In₂AlPSb₂ (#156); PBE+D4; enthalpy of formation -0.12 eV atom⁻¹